First-principles data

r2SCAN predicts that Zn7Ag6 [No. 166] has a width of the photon-energy range with hyperbolic dispersion of 0.00 eV and an average interband contribution to Im(ε) in the 800–2500 nm range of 50.

r2SCAN gives MgPdGa [Pnma] a width of the photon-energy range with hyperbolic dispersion of 0.00 eV and an average interband contribution to Im(ε) in the 800–2500 nm range of 42.

r2SCAN gives HfTiNb14 [Cmmm] a width of the photon-energy range with hyperbolic dispersion of 0.00 eV and an average interband contribution to Im(ε) in the 800–2500 nm range of 42.

r2SCAN+rVV10 predicts that MgAlC [R-3m] has a width of the photon-energy range with hyperbolic dispersion of 0.00 eV and an average interband contribution to Im(ε) in the 800–2500 nm range of 19.